First-principles data

| compound | symmetry | case | theory | remark | result |
|---|---|---|---|---|---|
| Mg3Y2Co2 | Cmmm | - | r2SCAN meta-GGA | - | electronic DOS in a window of about ±0.2 eV centered on the Fermi energy 0.621 states/eV per atom |
| SrFe<sub>2</sub>P<sub>2</sub>(101) | I4/mmm | 7.1 Å film | r2SCAN meta-GGA | doubtful | electronic DOS in a window of about ±0.2 eV centered on the Fermi energy 0.452 states/eV per atom; electron spin polarization in an energy window around E<sub>F</sub> 28.24 %; largest local spin magnetic moment μ<sub>spin</sub> 2.368 Bohr magnetons |